Simulation summary

Compound	Space group	System	Functional	Remark	Computed band gap [eV]	expt.
NiCuIn	Imma, orthorhombic	-	TM	-	0.00	-
delafossite AgInO2	R-3m	-	HSE06	-	1.67	band gap 2.0 eV
BaPdSnSi2	I4mm, tetragonal	+3% shear strain between [001] and [110]	HSE06	-	0.00	-
Hf3PbO8	P-43m, cubic	-	r²SCANh	-	3.68	-
In2O3	C2/m	-1.5% uniaxial strain along [100]	HSE06	-	2.16	unstrained In2O3 (bixbyite, Ia-3): band gap 2.75 eV (indirect)
L12 Cu3Al	Pm-3m, cubic	-	vdW-DF3-opt2	-	0.00	-
TaNi5	P-62m, hexagonal	on the lattice of VNi5	HISS	-	0.00	-
Mg2SnGeAs2P2	C2, monoclinic	-	SCAN+rVV10	-	1.45	-
AlB2-type VB2	P6/mmm	+4.5% shear strain between [0001] and [1-100]	HSE06	-	0.00	unstrained VB2 (P6/mmm): band gap 0 eV (a metal, no gap)
Au2Al2Se3S	Pm, monoclinic	-	DD-RSH-CAM	-	3.09	-
SrMn2Sb2	P-3m1, trigonal	+2% biaxial strain in the (0001) plane	r²SCAN	not the ground state; doubtful: it relaxed to a cell whose proportions differ from the given one's by over 8%	0.00	-
PbCd3SeS3	Cm	-	r²SCAN	-	1.85	-